Calculated properties

Crystal & Space group & System & Functional & Remark & Result & experiment \\
\hline
tetragonal TlInSe$_2$(101) slab & - & 10.4 Å thick & HSE06@PBE & - & calculated E$_g$^dir 1.881 eV & bulk TlInSe2 (TlSe type, I4/mcm): smallest direct gap = 1.36 eV (single crystal, forbidden direct transition fit, optical absorption) \\
Cl6 Cs1 Pt1 Rb1 & F$\bar{4}$3m & - & MACE-MPA-0 (machine-learned potential) & - & formation energy from the elements -1.4 eV/atom & - \\
Ba3 Co4 O12 Sr1 & Pm & - & MACE-MPA-0 (machine-learned potential) & - & bulk modulus 72 GPa & - \\
ordered GaSe$_{0.5}$S$_{0.5}$ & R3m & 2D sheet, 2 monolayers & DFT-LDA & doubtful & EA 3.8 eV & - \\
tetragonal CaWO$_4$(001) slab & - & 11.5 Å thick & HSE06@PBE & - & calculated E$_g$^dir 5.788 eV & - \\
In1 O3 Sc1(001) slab & C2/m & 19.7 Å thick & DFT (PBEsol) & - & EA 3.7 eV & - \\
Ga3 S2 Sb3 Se6 Te1 & - & 2D sheet & DFT (PBEsol) & doubtful & EA 4.5 eV & - \\
B1 S4 V1(100) slab & I$\bar{4}$ & 5.0 Å thick & r2SCAN meta-GGA & - & calculated E$_g$^dir 0.776 eV & - \\